DFT results

According to DFT (LDA), layered hexagonal (held flat) AlN with Lu on 8.33% of the cation sites (clamped to the wurtzite phase's (0001) plane at -3% biaxial strain, one quasi-random Al44Lu4N48 cell) (remark: the same calculation in HSE06 missed its lab check) has a calculated E_gap (counting any defect levels) of 2.8 eV.